{"compound": "CoNi2Pd", "space_group": "No. 166", "method": "r²SCAN+rVV10", "remark": "doubtful: it includes the strain energy of another functional's geometry", "formation energy [eV per atom]": 0.06}